crystal, system, theory, remark, relative energy (polar Pca2_1 phase = 0) [meV per formula unit]
antipolar o-HfO2 (Pbca) with 12.5% of cation sites occupied by In and 12.5% by Ta, "fully relaxed, single Hf24In4Ta4O64 SQS", DFT (PBEsol), not checked against measurements, -14.3
t-phase Hf0.5Zr0.5O2 (space group P42/nmc) with 12.5 cation% Gd and 12.5 cation% Nb, "fully relaxed, single Hf12Zr12Gd4Nb4O64 SQS", DFT (PBEsol), the same calculation in r2SCAN+rVV10 missed its lab check, -13.1